Computed values

| Compound | Space group | Functional | Result |
|---|---|---|---|
| Ba<sub>8</sub>Bi<sub>4</sub>H<sub>2</sub>O | I4/mmm | r²SCAN+rVV10 | electrons per atom (filled shells, O 2p) 5.3; band centre from the valence band top (filled shells, O 2p) -2.88 eV; electrons per atom (filled shells, H 1s) 1.6; band centre from the valence band top (filled shells, H 1s) -3.48 eV |
| Cu<sub>2</sub>InPd<sub>5</sub> | I4/mmm | r2SCAN | absorption of a small sphere in water (400 to 700 nm) 19 μm²/μm³; absorption of a small sphere in water (700 to 1350 nm) 4.3 μm²/μm³ |
| CsRbSb2O4 | C2 | r2SCAN | energy above hull 7 meV/atom; cohesive energy 3.86 eV/atom; density 4.78 g/cm³; formation energy with spin-orbit coupling -1.620 eV/atom |
| Ba2Ir3Sn5 | Ibam | r2SCAN | electrons per atom (filled shells, Sn 5p) 2.8; band centre from the Fermi level (filled shells, Sn 5p) -3.09 eV |
| Au<sub>3</sub>BrCs<sub>6</sub>H<sub>2</sub> | C2/m | r²SCAN+rVV10 | quadrupole coupling size (Br) 9.12 MHz; highest NQR line (Br) 4.67 MHz |
| C<sub>4</sub>H<sub>8</sub>Br<sub>4</sub>STe | P-1 | r²SCAN+rVV10 | distance to the next valence band 0.01 eV |
| Cu<sub>2</sub>Te<sub>3</sub>Zr | C2/m | r²SCAN+rVV10 | plasma frequency 0.33 eV; rms Fermi velocity 2.17 ×10⁵ m/s; lowest plasma frequency 0.19 eV; highest plasma frequency 0.49 eV; resistivity times mean free path along best axis 549 ×10⁻¹⁶ Ω m² |
| Ga<sub>11</sub>Ti<sub>4</sub>Zn | P4mm | r2SCAN | interband ε2 (3 eV) 21; interband ε2 (5 eV) 16 |